DFT results

- rhombohedral BCd2Cl2O3Rb (space group R32): SevenNet-l3i5 (machine-learned potential) formation energy -1.70 eV per atom
- NiGaP (space group F-43m): AM05 volume 13.7 Å³ per atom